DFT results

Compound	Symmetry	System	Theory	Remark	Result
tetragonal Mg₂CuInS₄	I4̄2m	Bi_S, 1 of 16 replaced	DFT (r2SCAN)	-	lattice constant a 5.652 Å; lattice constant c 11.31 Å; mean distance from the doped site to its 4 nearest neighbours 2.738 Å; change in volume per atom 2.904 %
triclinic ordered Sn₀.₅Ge₀.₄₃₇₅Si₀.₀₆₂₅	P1	Al_Ge (site 6 of 7), 1 of 14 replaced	DFT (r2SCAN)	-	lattice constant a 4.294 Å; lattice constant b 7.484 Å; lattice constant c 14.89 Å; mean distance from the doped site to its 4 nearest neighbours 2.556 Å; change in volume per atom -0.198 %
RbCuC2	P42/mmc	K substituting for Rb, 1 in 8	DFT (r2SCAN)	-	lattice constant a 4.891 Å; lattice constant c 8.238 Å; mean distance from the doped site to its 8 nearest neighbours 3.186 Å; change in volume per atom -1.199 %
pyrite iridium oxide	-	-	DFT (r2SCAN)	-	lattice constant a 4.881 Å
tetragonal AgGaSn₂	P4/mmm	Ge_Sn, 12.5% Ge doping	DFT (r2SCAN)	-	lattice constant a 3.285 Å; lattice constant c 8.082 Å; mean distance from the doped site to its 12 nearest neighbours 3.017 Å; change in volume per atom -2.583 %
cubic Pt₇In	Fm3̄m	Hg_In, 1 of 4 replaced	DFT (r2SCAN)	-	lattice constant a 7.954 Å; mean distance from the doped site to its 12 nearest neighbours 2.829 Å; change in volume per atom 0.066 %
orthorhombic V₃Ru₅	Pbam	-	DFT (r2SCAN)	-	lattice constant a 5.203 Å; lattice constant b 10.06 Å; lattice constant c 4.112 Å; density 10.15 g/cm³; mean distance to the nearest neighbour 2.474 Å; shortest distance between two atoms 2.419 Å
orthorhombic Ca₂CoNiN₂	Pmmm	Ir_Co, 1 of 4 replaced	DFT (r2SCAN)	doubtful: the cells may be in different spin or electronic states, so their differences needn't come from the stated change	lattice constant a 3.609 Å; lattice constant b 3.513 Å; lattice constant c 7.069 Å; mean distance from the doped site to its 2 nearest neighbours 1.881 Å; change in volume per atom 2.860 %
TiPt	P4/mmm	-	DFT (r2SCAN)	-	lattice constant a 2.807 Å; lattice constant c 3.873 Å; density 13.22 g/cm³; mean distance to the nearest neighbour 2.773 Å; shortest distance between two atoms 2.773 Å
tetragonal Nb₆WPt	I4/mmm	-	DFT (r2SCAN)	-	lattice constant a 4.608 Å; lattice constant c 13.07 Å; density 11.21 g/cm³; mean distance to the nearest neighbour 2.812 Å; shortest distance between two atoms 2.811 Å
Ti3TaC	C2/m	O substituting for C, 1 in 6	DFT (r2SCAN)	-	lattice constant a 9.685 Å; lattice constant b 4.224 Å; lattice constant c 8.162 Å; mean distance from the doped site to its 6 nearest neighbours 2.099 Å; change in volume per atom -0.598 %
rhombohedral RuCo₃Ge₃Si	R3	-	DFT-PBEsol	-	lattice constant a 6.539 Å; lattice constant c 7.941 Å